crystal; space group; case; functional; result
Li₂Sr₃B₂₆; Cmmm; -; r2SCAN; net magnetic moment μ 0.00 μ_B/atom
Li₂SrC₃; I4/mmm; -; r2SCAN; calculated minimum vertical gap between the valence and conduction bands 1.33 eV
MoO(AsO4); P4/n; -; r²SCAN+U; "largest atomic magnetic moment 0.42 μ_B; magnetisation μ0M 0.00 T; min(E_non-FM) − EFM -1 meV per magnetic atom"
SrNb₇Mo₂NS₁₇; Cm; -; r2SCAN; mean atomic volume 21.7 Å³/atom
K5Ba3Bi4Hf4O24; P-42m; -; r2SCAN; formation energy per atom -2.35 eV atom⁻¹
Ba₃ZnO₄; R-3c; -; r2SCAN; "rigidity modulus 34 GPa; Young modulus 89 GPa"
InMo₃O₆; P1; -; r2SCAN; formation energy per atom -1.74 eV atom⁻¹
Ni₅Ir₁₀Au₃; P4/mmm; (001)-oriented surface; r2SCAN; "E_ads(H) from r2SCAN 0.08 eV; E_ads(O) from r2SCAN 2.90 eV; difference in adsorption energies (H minus O) at the r²SCAN level -2.81 eV"